Computed values

Calculations on a neutral V vacancy in VSnS3Te (P3m1) (24-atom cell) with rVV10 yield a density of states within about 0.4 eV of the Fermi level of 0.375 states/eV per atom, a spin polarisation near the Fermi level of 53.00 %, a net spin moment of the cell of 1.869 μB and a largest spin moment on one atom of 0.747 μB.